DFT results

Task: estimate the PBEsol result for CoCu5Ni2 (Pm, #6).
Answer: density of states N(E) averaged over approximately EF ± 0.4 eV 0.829 states/eV per atom, spin polarization near the Fermi level -45.82 % and highest spin moment of any atom 1.630 μ_B

Task: estimate the r2SCAN result for an As atom occupying a Ge lattice site in GePtSn (F-43m, #216) (substituted fraction x = 1/8).
Answer: density of states N(E) averaged over approximately EF ± 0.4 eV 0.404 states/eV per atom

Task: estimate the PBEsol result for a Ta atom occupying a Ti lattice site (site 1 of 3) in Ni2P3Ti4 (Amm2, #38) (substituted fraction x = 1/16).
Answer: density of states N(E) averaged over approximately EF ± 0.4 eV 0.562 states/eV per atom

Q: What does HISS give for a Ni atom occupying a Fe lattice site in CoFe3Nb2 (R-3m, #166) (substituted fraction x = 1/12) (remark: doubtful: the cell isn't fully relaxed)?
A: The density of states N(E) averaged over approximately EF ± 0.4 eV is 0.443 states/eV per atom, the spin polarization near the Fermi level is 39.18 %, the total spin magnetic moment of the cell is 41.14 μ_B and the highest spin moment of any atom is 3.438 μ_B.